Simulation summary

Within DFT (PBEsol), a neutral Hf vacancy defect in trigonal HfZr₂CN₂ in P3m1 (24-atom cell, from the pure elements) is found to have an E_form of 5.76 eV.
Neutral N at an interstitial site in monoclinic Co₂GeSi in P2₁ (32-atom cell, from the pure elements) was studied in r2SCAN meta-GGA, where its E_form equals 2.35 eV.
Within DFT (PBE), the (100) surface plane of orthorhombic MnFeGaBi in Pmn2₁ (4.1 Å film) is found to have a work function of 4.19 eV.
Within DFT (PBEsol), In-site Zn in CuAu-I ordered InGaAs₂ in P4̄m2 (1 in 8) is found to have a theoretical gap between the highest occupied and lowest unoccupied levels of 0.000 eV.
monoclinic Hf₃Zr₂N₅ in C2/m was studied in PET-MAD-S 1.6 (machine-learned potential), where its V/N equals 11.9 Å3/atom.
Experimentally, SnTe (Fm-3m) has a bulk modulus of 42 GPa (NaCl type, mean cation polyhedral modulus, equals crystal's by symmetry). Within SevenNet-l3i5 (machine-learned potential), cubic tin(II) telluride is found to have an incompressibility of 39 GPa.
A neutral Mg vacancy defect (site 2 of 2) in monoclinic Mg₂GeSiN₄ in P2₁ (32-atom cell) was studied in PBEsol+D3(BJ), where its theoretical maximum gap around the Fermi energy equals 2.890 eV and its theoretical gap between the highest occupied and lowest unoccupied levels equals 0.000 eV.
The (010) surface plane of orthorhombic Ga₂AlAs₃ in Imm2 (12.1 Å film) was studied in HSE06@PBE, where its E_vac − E_CBM equals 3.97 eV.
Within DFT-LDA, O substituting for N (next to 3 Al and 1 Ga) in GaAlN2 in Pmn21 (1 in 16) is found to have a theoretical maximum gap around the Fermi energy of 2.278 eV and a theoretical gap between the highest occupied and lowest unoccupied levels of 0.000 eV.
The (112̄0) surface plane of trigonal Pb₃S₂Se in P3̄m1 (8.4 Å film) was studied in DFT (PBEsol), where its VBM depth below vacuum equals 4.65 eV.
Within HSE06@PBE, a (110)-oriented slab of zinc(II) oxide (about 10 Å thick) is found to have a theoretical electronic band gap of 2.70 eV.
A neutral H interstitial in Ag in Fm-3m (27-atom cell, from the pure elements) was studied in PBE+D3 (remark: doubtful: it includes the strain energy of another functional's geometry), where its E_form equals 0.42 eV.
Within DFT (PBEsol), the (100) surface plane of tetragonal Ga₃PAs₂ in I4̄m2 (5.9 Å film) (remark: doubtful: the gap is so narrow that the bands may be crossed or inverted) is found to have a theoretical Eg^dir of 0.765 eV.
A neutral S vacancy (site 1 of 3) in Mo2S3Se in Pm (36-atom cell, from the pure elements) was studied in DFT-LDA (remark: doubtful: it includes the strain energy of another functional's geometry), where its E_form equals 3.74 eV.
Experiment gives Pd2As (P-62m) a = 6.62, c = 3.6 Å (β, Fe2P type (C22)) and a density of 10.44 g/cm³ (β, Fe2P type (C22), X-ray density). β-Pd₂As was studied in r2SCAN meta-GGA, where its cell parameter a equals 6.683 Å, its c-axis length equals 3.645 Å, its volumetric mass density equals 10.17 g cm⁻³, its average distance from each atom to its closest neighbor equals 2.537 Å and its closest atom–atom distance equals 2.483 Å.
Within r2SCAN meta-GGA, Li substituting for Au in PtAu in P-6m2 (1 in 18) is found to have a DOS within ~0.4 eV of EF of 0.501 states/eV per atom.
tetragonal Ca₂Pb₃Sn₂Sb in P4̄m2 was studied in PET-OMat-S (machine-learned potential), where its V/N equals 29.2 Å3/atom.
tetragonal Pb₄SnSe₅ in I4/mmm was studied in PET-OMAD-S (machine-learned potential), where its V/N equals 28.0 Å3/atom.
Within rigid-ion Morse (force field), monoclinic Mg₄ZnO₅ in C2/m is found to have a V/N of 9.4 Å3/atom.
Within DFT-LDA, YTaC2 in R-3m is found to have a cell parameter a of 3.249 Å, a c-axis length of 16.53 Å, a volumetric mass density of 9.692 g cm⁻³, an average distance from each atom to its closest neighbor of 2.278 Å and a closest atom–atom distance of 2.225 Å.
Neutral antisite Co on the Si sublattice in CaF2-type cobalt disilicide (24-atom cell, Si-rich) was studied in SevenNet-l3i5 (machine-learned potential), where its E_form equals 2.80 eV.
Within PET-MAD-S 1.6 (machine-learned potential), the (001) surface plane of orthorhombic Hf₂ZrC₃ in Immm (19.8 Å film) is found to have a surface formation energy of 3.78 J/m^2.
N-site H (next to 4 Hf and 2 Ti) in tetragonal HfTiN₂ in P4/mmm (under +2% of biaxial strain in the (001) plane, 1 in 16) was studied in DFT (PBEsol), where its substitutional energy equals 3.12 eV.
Within HSE06@PBE, trigonal MgIn₂HfO₆ in P3̄m1 is found to have a theoretical electronic band gap of 2.98 eV.